Simulation summary

At the r2SCAN level, Cr1 Cu3 S2 Te2 (Cmm2, no. 35) shows an average Bader volume of Cu of 14.7 Å3, an average Bader volume of Cr of 10.9 Å3, an average Bader volume of Te of 36.0 Å3 and an average Bader volume of S of 26.4 Å3.
According to r2SCAN, Ce8 S17 Ta1 (C2/m, no. 12) has an average Bader volume of Ce of 18.6 Å3, an average Bader volume of Ta of 11.7 Å3 and an average Bader volume of S of 26.2 Å3.
According to r2SCAN, Ba2ZnTeO6 (Fm-3m) has an average Bader volume of Ba of 21.1 Å3, an average Bader volume of Zn of 8.8 Å3, an average Bader volume of Te of 8.4 Å3 and an average Bader volume of O of 12.6 Å3.
At the r2SCAN level, F19 Li3 Zr4 (P-1, no. 2) shows an average Bader volume of Li of 3.2 Å3, an average Bader volume of Zr of 9.6 Å3 and an average Bader volume of F of 15.5 Å3.
According to r2SCAN, Ca4 Ru1 Sn1 (C2/c, no. 15) has an average Bader volume of Ca of 17.7 Å3, an average Bader volume of Ru of 40.3 Å3 and an average Bader volume of Sn of 64.8 Å3.
According to r2SCAN, Cl1 Gd1 Mo1 O4 (C2/m, no. 12) has an average Bader volume of Gd of 14.5 Å3, an average Bader volume of Mo of 11.0 Å3, an average Bader volume of O of 16.4 Å3 and an average Bader volume of Cl of 31.3 Å3.
At the r2SCAN+rVV10 level, SnP15 (P-1) shows an average Bader volume of Sn of 25.7 Å3 and an average Bader volume of P of 21.1 Å3.
At the r2SCAN level, Sc2ZnSi (P21/m) shows an average Bader volume of Sc of 12.3 Å3, an average Bader volume of Zn of 23.8 Å3 and an average Bader volume of Si of 27.4 Å3.
According to r2SCAN, Ga1 In1 K2 O4 (I-4, no. 82) has an average Bader volume of K of 19.1 Å3, an average Bader volume of In of 15.2 Å3, an average Bader volume of Ga of 9.3 Å3 and an average Bader volume of O of 17.2 Å3.
According to r2SCAN, Cu1 Ni1 Zn1 (I4mm, no. 107) has an average Bader volume of Ni of 11.7 Å3, an average Bader volume of Cu of 11.7 Å3 and an average Bader volume of Zn of 11.4 Å3.
According to r2SCAN+rVV10, Cs2MgTiS4 (Fddd) has an average Bader volume of Cs of 40.0 Å3, an average Bader volume of Mg of 6.0 Å3, an average Bader volume of Ti of 10.1 Å3 and an average Bader volume of S of 39.1 Å3.
According to r2SCAN, ordered Zr2.5Ti0.5In2 (P4/mmm, no. 123) has an average Bader volume of Zr of 19.7 Å3, an average Bader volume of Ti of 16.4 Å3 and an average Bader volume of In of 25.7 Å3.